Task: estimate the r2SCAN result for WZ AlAs.
Answer: elastic tensor component C11 141 GPa, elastic tensor component C12 51.0 GPa, elastic tensor component C13 34.9 GPa, elastic tensor component C33 161 GPa and elastic tensor component C44 35.7 GPa

Task: estimate the r2SCAN result for KHTeOF4 (space group No. 4).
Answer: elastic tensor component C11 44.3 GPa, elastic tensor component C12 14.2 GPa, elastic tensor component C13 15.9 GPa, elastic tensor component C22 30.7 GPa, elastic tensor component C23 11.5 GPa and elastic tensor component C33 33.9 GPa

Task: estimate the r2SCAN result for LiH2PO3 (space group No. 33).
Answer: elastic tensor component C44 14.3 GPa, elastic tensor component C55 15.9 GPa and elastic tensor component C66 18.1 GPa

Task: estimate the r2SCAN result for K2GeF6 (space group P63mc).
Answer: elastic tensor component C11 51.7 GPa, elastic tensor component C12 19.5 GPa, elastic tensor component C13 17.6 GPa, elastic tensor component C33 45.9 GPa and elastic tensor component C44 14.2 GPa

Q: What does r2SCAN give for KYP4O12 (space group No. 4)?
A: The elastic tensor component C46 is -3.9 GPa.

Q: What does r²SCAN and HSE06 give for Y3RuO7 (space group No. 20)?
A: The elastic tensor component C11 is 170 GPa, the elastic tensor component C12 is 79.3 GPa, the elastic tensor component C13 is 113 GPa, the elastic tensor component C22 is 287 GPa, the elastic tensor component C23 is 120 GPa and the elastic tensor component C33 is 320 GPa.

Task: estimate the r2SCAN result for Sr2NbN3 (space group No. 36).
Answer: elastic tensor component C11 138 GPa, elastic tensor component C12 83.4 GPa, elastic tensor component C13 62.4 GPa, elastic tensor component C22 145 GPa, elastic tensor component C23 73.4 GPa and elastic tensor component C33 101 GPa

Task: estimate the r²SCAN and HSE06 result for MgP3O9 (space group No. 9).
Answer: elastic tensor component C11 89.4 GPa, elastic tensor component C12 20.9 GPa, elastic tensor component C13 13.8 GPa, elastic tensor component C22 86.0 GPa, elastic tensor component C23 29.1 GPa and elastic tensor component C33 63.1 GPa

Q: What does r2SCAN give for LiGaSiO4 (space group No. 33)?
A: The elastic tensor component C44 is 44.6 GPa, the elastic tensor component C55 is 27.4 GPa and the elastic tensor component C66 is 50.4 GPa.

Task: estimate the r²SCAN+rVV10 and r²SCAN result for AgCd2InS4 (space group No. 8).
Answer: elastic tensor component C46 -0.5 GPa

Q: What does r2SCAN give for KBiP2S6 (space group No. 4)?
A: The elastic tensor component C44 is 14.6 GPa, the elastic tensor component C55 is 10.7 GPa, the elastic tensor component C66 is 10.0 GPa, the elastic tensor component C15 is 0.4 GPa, the elastic tensor component C25 is 0.3 GPa and the elastic tensor component C35 is 4.7 GPa.

Q: What does r2SCAN give for ScAl3N4 (space group No. 8)?
A: The elastic tensor component C44 is 81.1 GPa, the elastic tensor component C55 is 76.6 GPa, the elastic tensor component C66 is 97.7 GPa, the elastic tensor component C15 is -25.8 GPa, the elastic tensor component C25 is -5.7 GPa and the elastic tensor component C35 is -6.2 GPa.

Task: estimate the r²SCAN+U and HSE06 result for CaV2O4 (space group No. 20).
Answer: elastic tensor component C11 327 GPa, elastic tensor component C12 123 GPa, elastic tensor component C13 98.4 GPa, elastic tensor component C22 281 GPa, elastic tensor component C23 132 GPa and elastic tensor component C33 336 GPa

Task: estimate the r2SCAN result for CaBi2ZrO6 (space group No. 146).
Answer: elastic tensor component C15 -11.2 GPa

Task: estimate the r²SCAN+rVV10 and r²SCAN result for MgHg3Te4 (space group Pmn21).
Answer: elastic tensor component C44 10.5 GPa, elastic tensor component C55 10.5 GPa and elastic tensor component C66 11.2 GPa

Q: What does r²SCAN+rVV10 and r²SCAN give for GeP2S6 (space group No. 146)?
A: The elastic tensor component C11 is 102 GPa, the elastic tensor component C12 is 23.8 GPa, the elastic tensor component C13 is 1.4 GPa, the elastic tensor component C33 is 35.8 GPa, the elastic tensor component C44 is 7.0 GPa and the elastic tensor component C14 is -0.7 GPa.

Q: What does r2SCAN give for Mg2ScNbO6 (space group No. 146)?
A: The elastic tensor component C15 is -7.7 GPa.

Task: estimate the r²SCAN+rVV10 and r²SCAN result for MgSb2F12 (space group No. 5).
Answer: elastic tensor component C44 11.0 GPa, elastic tensor component C55 18.4 GPa, elastic tensor component C66 23.1 GPa, elastic tensor component C15 2.4 GPa, elastic tensor component C25 -2.7 GPa and elastic tensor component C35 0.9 GPa

Q: What does r2SCAN give for β-BBO (BaB2O4)?
A: The elastic tensor component C11 is 133 GPa, the elastic tensor component C12 is 69.1 GPa, the elastic tensor component C13 is 27.9 GPa, the elastic tensor component C33 is 56.1 GPa, the elastic tensor component C44 is 2.0 GPa and the elastic tensor component C14 is -4.1 GPa.
In experiments on it, the C11 is 123.8 GPa (β, single crystal, 298 K), the C12 is 60.3 GPa (β, single crystal, 298 K), the C13 is 49.4 GPa (β, single crystal, 298 K), the C33 is 53.3 GPa (β, single crystal, 298 K) and the C44 is 7.8 GPa (β, single crystal, 298 K).

Q: What does r²SCAN+rVV10 and r²SCAN give for K3WO(SH)S3 (space group No. 31)?
A: The elastic tensor component C11 is 39.7 GPa, the elastic tensor component C12 is 12.6 GPa, the elastic tensor component C13 is 13.4 GPa, the elastic tensor component C22 is 40.2 GPa, the elastic tensor component C23 is 12.5 GPa and the elastic tensor component C33 is 37.5 GPa.

Task: estimate the r2SCAN result for wurtz-stannite Cu2CdSiS4.
Answer: elastic tensor component C44 25.9 GPa, elastic tensor component C55 27.3 GPa and elastic tensor component C66 28.5 GPa

Q: What does r2SCAN give for Na2Zn2Si2O7 (space group No. 40)?
A: The elastic tensor component C44 is 37.0 GPa, the elastic tensor component C55 is 38.3 GPa and the elastic tensor component C66 is 32.3 GPa.

Q: What does r2SCAN give for Mg2HgZnS4 (space group No. 121)?
A: The elastic tensor component C11 is 82.2 GPa, the elastic tensor component C12 is 56.4 GPa, the elastic tensor component C13 is 54.7 GPa, the elastic tensor component C33 is 77.2 GPa, the elastic tensor component C44 is 31.6 GPa and the elastic tensor component C66 is 33.3 GPa.

Q: What does r2SCAN give for Bi2Cu2O2SeS (space group No. 99)?
A: The elastic tensor component C11 is 160 GPa, the elastic tensor component C12 is 65.8 GPa, the elastic tensor component C13 is 62.7 GPa, the elastic tensor component C33 is 109 GPa, the elastic tensor component C44 is 28.1 GPa and the elastic tensor component C66 is 46.4 GPa.